Simulation summary

At the r2SCAN+rVV10 level, beta-CsCl shows a magnetic moment of 0.0 μB per atom.

According to DFT-r2SCAN, Ga3P4H3 (R3m) has a magnetic moment of 0.0 μB per atom.

At the DFT-r2SCAN level, orthorhombic Mn₅O₄ (#21) shows a magnetic moment of 0.0 μB per atom.

At the r2SCAN+rVV10 level, NaCu2InI6 (C2/m) shows a magnetic moment of 0.0 μB per atom.

According to r2SCAN+U+rVV10, monoclinic FeMnBi₂O₆ (#7) has a magnetic moment of 0.0 μB per atom.

At the DFT-r2SCAN level, triclinic BiLi₅O₄ (#2) shows a magnetic moment of 0.0 μB per atom.

According to r2SCAN+U, tetragonal PdMnRb₂Cl₆ (#123) has a magnetic moment of 0.0 μB per atom.

According to PBE0, monoclinic WBaO₄ (#4) has a magnetic moment of 0.0 μB per atom.